formula & space group & system & theory & remark & result \\
\hline
SiO2 (amorphous, OH surface density 4.1/nm²) & - & etch step (*O)2Si(OH)2 + H2O(g) + H2O(g) → (*O)Si(OH)3 + *OH + H2O(g) (H2O breaking the Si-O back bond, with a second H2O as the proton's relay; once the site has reacted with 1 H2O), at the Si that starts bonded to O at 1.61, O at 1.63, O at 1.63 and O at 1.63 Å, whose 1.63 Å bond breaks, 1.45 nm² cell & HSE06-D3(BJ)//r2SCAN+rVV10 & not checked against measurements; one patch of a glass that a learned potential made; one site of one small amorphous model; the surface is metastable, as it has a lower form & ΔE_ads of the co-adsorbed reactant pair (negative if favorable) -1.37 eV; ΔE_rxn with reactants and products at infinite separation -0.24 eV; reaction energy E_rxn (separated reactants to separated products, best of the sites sampled) -0.33 eV; ΔE_rxn from isolated reactants to adsorbed products (before desorption) -0.72 eV; E_des of the gaseous product 0.48 eV \\
Mo & Im-3m & Ar migration by the interstitial mechanism & r2SCAN+rVV10 + harmonic transition-state theory on rescaled r2SCAN geometries and vibrations & not checked against measurements; most of the impurity would be trapped at vacancies, so a measured diffusivity would be lower & log10 of the diffusion coefficient in m²/s at 100 °C -9.7; log10 of the diffusion coefficient in m²/s at 400 °C -8.6; log10 of the diffusion coefficient in m²/s at 800 °C -8.0; activation energy for diffusion from the Arrhenius slope at 400 °C 0.19 eV; log₁₀[D₀/(m² s⁻¹)] at 400 °C -7.2 \\
intermediate in the aqueous cleavage of the Si-O bond of Si(OH)2-O in the ring Si(OH)2O(SiH2O) (a cluster model of strained SiO2) by water (helped by H3PO4) & - & 3 further explicit waters, etchant at 1 mol/L, associative path; at this point: adduct & B3LYP-D4/C-PCM & - & length of the Si–O bond to the leaving group 1.792 Å \\
SiMe3(NHSiMe3) adsorbed on bare Ru(0001) & - & coverage 0.99 per nm², intact & rev-vdW-DF2 & at best metastable, as a reacted form is lower in r2SCAN+rVV10 & shortest bond from adsorbate H to surface Ru 2.02 Å \\
aqueous [Au(NO3)(H2O)] & - & linear, singlet, ligand bound by 1 O; ligand, in any protonation state: nitrate & ωB97M-V/SMD//B3LYP-D4 with no outer waters & - & E_HOMO -9.849 eV; ε_LUMO (orbital may be diffuse) 0.547 eV; gas-to-solution transfer energy (continuum solvent model) -94.8 kJ mol⁻¹; dipole magnitude 13.67 D \\
bare Mo(110) versus α-cristobalite SiO2(101) with 4.9 Cl per nm² & - & initial uptake of Mo(CO)6 with no inhibitor, precursor at 10 Pa & transition-state theory on r2SCAN+rVV10 (no better than guessing on published processes) & this method missed its lab check on sticking probabilities; first steps on ideal surfaces, not a film's selectivity; this approach missed its lab check on selectivity; uptake on Mo(110) may be too high & log10 of the uptake rate on Mo(110) over that on chlorinated cristobalite (150 °C) 16.4; log10 of the uptake rate on Mo(110) over that on chlorinated cristobalite (250 °C) 13.8; log10 of the uptake rate on Mo(110) over that on chlorinated cristobalite (350 °C) 12.0 \\
(110)-cut slab of alpha-PbO2-type TiO2 (Pbcn) with 3 cationic layers and vacuum on both sides & - & indexed on a 4.5 × 5.5 × 4.9 Å cell, bare & r2SCAN+rVV10 & this method missed its lab check & relative change in interlayer spacing from the bulk value for cation layers 1 and 2 (layer 1 at the surface, mean of the two faces) -1.2 % \\
Pca2_1 ZrO2:(Y,Ti) with 6.25% Y and 3.12% Ti on the cation sublattice and 1.56% charge-compensating V_O on the O sublattice & - & stress-free, one quasi-random Zr29Y2TiO63 cell, single domain, axis 1 the long one and 3 along the polarization as counted from fluorite & r2SCAN+rVV10 & not checked against measurements; uncertain, as one strain is very soft; functionals disagree widely & d33 -2.1 pm/V \\